DFT results

| Crystal | System | Method | Remark | Initial-state La 3d binding-energy shift from the perfect crystal (one atom 2.7 Å from the defect's centre) [eV] | Initial-state La 3d binding-energy shift from the perfect crystal (mean over 2 atoms 3.1 Å from the defect's centre) [eV] | Initial-state La 3d binding-energy shift from the perfect crystal (mean over 2 atoms 3.8 Å from the defect's centre) [eV] | Initial-state La 3d binding-energy shift from the perfect crystal (one atom 3.9 Å from the defect's centre) [eV] | Initial-state La 3d binding-energy shift from the perfect crystal (mean over 2 atoms 5.7 Å from the defect's centre) [eV] |
|---|---|---|---|---|---|---|---|---|
| A-type lanthanum(III) oxide | substitutional N impurity at the O site next to a substitutional Al impurity at the La site, q = -1, 4-fold coordinated O site, host O–La bond lengths 2.37–2.45 Å | DFT-r2SCAN | such values missed their lab check, which had only other elements | -0.26 | -0.20 | -0.10 | 0.04 | -0.40 |